Calculations on an In atom (bonded to 4 O; to 5 O without the defect; 2.06 Å from the defect) at an O vacancy (charge 0; the missing O was bonded to 3 In; nearest metals In at 1.7 Å, In at 1.8 Å, In at 2.1 Å, Zn at 3.1 Å and In at 3.2 Å) in InGaZnO4 (amorphous) with r2SCAN (remark: such values missed their lab check, which had only other elements; a learned potential made the glass) yield a ¹¹⁵In nuclear quadrupole coupling constant (C_Q) of 189 MHz and an EFG asymmetry parameter η of 0.77.

Calculations on an In atom (bonded to 6 O at 2.07 to 2.42 Å) in In2O3 (amorphous) (defect-free, quenched sample 4) with LAK on r2SCAN geometries (remark: such values missed their lab check, which had only other elements; a learned potential made the glass) yield a ¹¹⁵In nuclear quadrupole coupling constant (C_Q) of 138 MHz.

With HSE06 on r2SCAN geometries, we obtain for an In atom (bonded to 6 O; 3.67 Å from the defect) at an O vacancy (charge +2; the missing O was bonded to 2 In and 1 Ga; nearest metals In at 2.4 Å, In at 2.5 Å, Ga at 3.0 Å, In at 3.2 Å and Ga at 3.4 Å) in amorphous ternary oxide containing indium and gallium in a mole ratio of 3 to 1 (remark: such values missed their lab check, which had only other elements; a learned potential made the glass; the sign means little, as η is near 1) a ¹¹⁵In nuclear quadrupole coupling constant (C_Q) of -221 MHz.

With r2SCAN, we obtain for an In atom (bonded to 5 O; to 6 O without the defect; 2.65 Å from the defect) at an O vacancy (charge +2; the missing O was bonded to 4 In; nearest metals In at 2.4 Å, Ga at 2.4 Å, In at 2.6 Å, In at 2.7 Å and In at 2.7 Å) in amorphous InGaZnO_x (In/Ga/Zn molar ratio 3/1/1) (remark: such values missed their lab check, which had only other elements; a learned potential made the glass; the structure isn't a minimum in HSE06) a ¹¹⁵In nuclear quadrupole coupling constant (C_Q) of 204 MHz and an EFG asymmetry parameter η of 0.46.

Calculations on an In atom (bonded to 5 O at 2.08 to 2.31 Å) in amorphous InGaZnO_x (In/Ga/Zn molar ratio 3/1/2) (defect-free, quenched sample 6) with r2SCAN (remark: such values missed their lab check, which had only other elements; a learned potential made the glass) yield a ¹¹⁵In nuclear quadrupole coupling constant (C_Q) of 218 MHz and an EFG asymmetry parameter η of 0.68.

With r2SCAN with semicore states, we obtain for an In atom (bonded to 6 O at 2.15 to 2.23 Å) in amorphous InGaZnO_x (In/Ga/Zn molar ratio 5/1/3) (defect-free, quenched sample 1) (remark: such values missed their lab check, which had only other elements; a learned potential made the glass) a ¹¹⁵In nuclear quadrupole coupling constant (C_Q) of -88 MHz.